First-principles data

[RPBE] TiP-type HfAs(10-10): adsorption energy of intact NH3 (RPBE) = -0.92 eV
[RPBE] TaNbC2 [R-3m], (10-14) surface: adsorption energy of intact NH3 (RPBE) = -0.48 eV
[RPBE] Ca7Ge3O2 [Cmmm], (010) surface: adsorption energy of intact NH3 (RPBE) = -0.59 eV
[RPBE] Fe4CoGe2(0001) [No. 166]: adsorption energy of intact NH3 (RPBE) = -0.64 eV
[RPBE] Sc2TiN3(001) [No. 139]: adsorption energy of intact NH3 (RPBE) = -0.29 eV